| Crystal | System | Method | Remark | Result |
|---|---|---|---|---|
| amorphous HfO2 with 6.7 F per nm² | ligand transfer F* + AlH(CH3)2 → H* + AlF(CH3)2, which hands H to a top Hf atom (originally bonded to 5 F and 1 O), 1.19 nm² cell | RPBE//r2SCAN+rVV10 | not checked against measurements; one patch of a glass that a learned potential made; the surface is metastable, as it has a lower form | adsorption energy before reaction (negative if bound) -1.03 eV; reaction energy (from the separated reactants to the separated products) 0.25 eV; reaction energy (from the separated reactants to the adsorbed products, before desorption) -0.44 eV; desorption energy of the gaseous product 0.69 eV |
| α-cristobalite SiO2(101) with 4.9 F per nm² | etch step (*O)2SiF2 + CHF3(g) → (*O)SiF3 + *OCHF2 (CHF3 breaking the Si-O back bond; once the site has reacted with 1 HF), 1.63 nm² cell | HSE06-D3(BJ)//r2SCAN+rVV10 with a ωB97M-V cluster correction | not checked against measurements | adsorption energy before reaction (negative if bound) -0.20 eV; reaction energy (from the separated reactants to the product) 0.20 eV |